DFT results

Q: What does r²SCAN give for monoclinic Sr$_{3}$VO$_{5}$F [#8] (without spin polarization)?
A: The formation energy per atom is -3.24 eV per atom.

Q: What does r2SCAN+rVV10 give for monoclinic indium gallium antimonide InGa$_{2}$Sb$_{3}$ [#9]?
A: The formation energy per atom is -0.20 eV per atom.

Task: estimate the r²SCAN result for orthorhombic hafnium cobalt silicide Hf$_{3}$Co$_{2}$Si$_{3}$ [#63].
Answer: formation energy per atom -0.82 eV per atom

Q: What does r2SCAN+U give for triclinic Mn$_{3}$Cr(PO$_{4}$)$_{4}$ [#1]?
A: The formation energy per atom is -2.35 eV per atom.

Q: What does r2SCAN+rVV10 give for orthorhombic cesium silver zirconium selenide Cs$_{2}$Ag$_{2}$ZrSe$_{4}$ [#21]?
A: The formation energy per atom is -1.16 eV per atom.

Q: What does r²SCAN give for orthorhombic YAuIn$_{2}$ intermetallic [#63]?
A: The formation energy per atom is -0.63 eV per atom.

Task: estimate the HSE result for tetragonal zinc indium telluride Zn$_{5}$In$_{2}$Te$_{8}$ [#119].
Answer: formation energy per atom -0.56 eV per atom

Task: estimate the r²SCAN result for ZrVO4 [P2/c].
Answer: formation energy per atom -3.17 eV per atom

In the lab, GaP (sphalerite, F-43m) shows a formation enthalpy of -24.8 kcal/mol (298 K, from cell with red phosphorus, emf).
Task: estimate the r²SCAN result for 2H-GaP.
Answer: formation energy per atom -0.52 eV per atom

Task: estimate the r²SCAN result for ScTi2Ga4 [I4/mmm].
Answer: formation energy per atom -0.58 eV per atom

Q: What does HSE give for orthorhombic yttrium indium nitride YInN$_{2}$ [#62]?
A: The formation energy per atom is -0.76 eV per atom.

Q: What does r2SCAN+rVV10 give for Ba7Tl3O2 [Cmmm]?
A: The formation energy per atom is -1.27 eV per atom.

Q: What does rev-vdW-DF2 give for hexagonal rhenium osmium carbide ReOsC [#186]?
A: The formation energy per atom is 0.17 eV per atom.

Q: What does r2SCAN+rVV10 give for Pd6HgTe2 [I4mm]?
A: The formation energy per atom is -0.29 eV per atom.

Q: What does r²SCAN give for hexagonal lanthanum nickel phosphide La$_{2}$NiP$_{2}$ [#194]?
A: The formation energy per atom is -1.47 eV per atom.

Q: What does r²SCAN give for tetragonal Zn$_{2}$GeSe$_{4}$ [#121]?
A: The formation energy per atom is -0.61 eV per atom.

Task: estimate the r2SCANh result for Ba2BiNbO6 [R-3].
Answer: formation energy per atom -2.69 eV per atom

Task: estimate the r²SCAN result for orthorhombic niobium molybdenum oxide NbMoO$_{4}$ [#65].
Answer: formation energy per atom -2.42 eV per atom

Q: What does r²SCAN give for monoclinic AcSiSe$_{3}$ [#14]?
A: The formation energy per atom is -1.51 eV per atom.

Q: What does r2SCAN+D4 give for monoclinic HfS$_{2}$I$_{2}$ [#12]?
A: The formation energy per atom is -1.06 eV per atom.

Task: estimate the r²SCAN result for orthorhombic rhenium cobalt boride ReCoB [#62].
Answer: formation energy per atom -0.22 eV per atom

Task: estimate the r²SCAN result for Nb3Co2Si [Fd-3m] (no spin).
Answer: formation energy per atom -0.32 eV per atom

Task: estimate the HSE result for orthorhombic In$_{2}$Ga$_{3}$P$_{3}$S$_{3}$ [#25].
Answer: formation energy per atom -0.57 eV per atom

Task: estimate the HSE06+D3 result for rhombohedral ordered CdTe$_{0.5}$Se$_{0.5}$ [#160].
Answer: formation energy per atom -0.56 eV per atom

Task: estimate the r2SCAN+rVV10 result for Ag2CdSiS4 [Pmn21].
Answer: formation energy per atom -0.56 eV per atom

Task: estimate the r2SCAN+rVV10 result for orthorhombic LaGaO$_{3}$ [#62].
Answer: formation energy per atom -3.04 eV per atom

Q: What does r2SCAN+rVV10 give for orthorhombic strontium copper scandium telluride SrCuScTe$_{3}$ [#63]?
A: The formation energy per atom is -1.31 eV per atom.

Q: What does r2SCAN+rVV10 give for hexagonal ErHSe [#187]?
A: The formation energy per atom is -1.70 eV per atom.

Task: estimate the r²SCAN result for NiInF6 [R-3].
Answer: formation energy per atom -2.34 eV per atom

Q: What does r2SCAN+rVV10 give for trigonal magnesium zirconium nitride Mg$_{2}$ZrN$_{2}$ [#164]?
A: The formation energy per atom is -1.24 eV per atom.

Task: estimate the r2SCANh result for Li3Ni5O10 [P1].
Answer: formation energy per atom -1.39 eV per atom

Task: estimate the r²SCAN result for monoclinic BaRhSn intermetallic [#14].
Answer: formation energy per atom -0.68 eV per atom